Computed values

* B2 RbH: DFT (r2SCAN) lattice parameter a 3.571 angstrom
* YCuAs2 (I4/mmm), (100) surface, 9.6 Å film: SevenNet-l3i5 (machine-learned potential) surface energy per unit area 0.9 J/m²